| compound | space group | method | result |
|---|---|---|---|
| YIrAl4Ge2 | R-3m | DFT (r2SCAN) | single-crystal elastic constant C11 175 GPa; single-crystal elastic constant C12 75.2 GPa; single-crystal elastic constant C13 54.6 GPa; single-crystal elastic constant C33 177 GPa; single-crystal elastic constant C44 59.7 GPa; single-crystal elastic constant C14 11.9 GPa |
| MgRh6Ge4 | P-6m2 | DFT (r2SCAN) | bulk modulus B0 191 GPa |